First-principles data

With LAK, we obtain for O₈PSc₂V (space group I-4m2, no. 119) a me* of 1.72 m0.

Calculations on Pt₆Ta₇ (space group R-3m, no. 166) (-0.5% uniaxial strain along [11-20]) with hybrid DFT (HSE06) yield a computed bandgap energy of 0.00 eV.

With rev-vdW-DF2, we obtain for NbI5 (space group P-1) (at 6 GPa) a volume of 30.7 Å³ per atom.

With DFT (r2SCAN), we obtain for CdMg₃O₄ (space group R-3m, no. 166) a computed bandgap energy of 2.94 eV.

With hybrid DFT (HSE06), we obtain for Mn₄TaTi₃ (space group Pmmm, no. 47) a density of states within about 0.4 eV of the Fermi energy of 0.908 states/eV per atom.

Calculations on Ag₂I₄Mg (space group Cmmm, no. 65) with vdW-DF2 yield a K0 of 28 GPa.

Calculations on C2N2O6S2 (space group C2/c) (at 6 GPa) with HSE12s yield a computed min. direct gap of 5.464 eV.

With DFT (PBEsol), we obtain for stannite Cu₂HgSiTe₄ (space group I-42m, no. 121) (at 3 GPa) (remark: doubtful: the gap is so narrow that the bands may be crossed or inverted) a computed min. direct gap of 0.174 eV.

With r2SCAN+rVV10, we obtain for C₄F₄N₄SSe₃Sn₄ (space group Pm, no. 6) (+1.5% biaxial strain in the (001) plane) a volume of 20.3 Å³ per atom.

With HSEsol, we obtain for infinite-layer LaNiO₂ (at 15 GPa) a volume of 11.8 Å³ per atom.

Calculations on S₄Se₆Sn₄Ti (space group P3m1, no. 156) with HSE06+D3 yield a volume of 24.6 Å³ per atom.

With HSE12, we obtain for Ag₂Co₅Ir (space group Amm2, no. 38) a net spin moment of 1.47 μB/atom.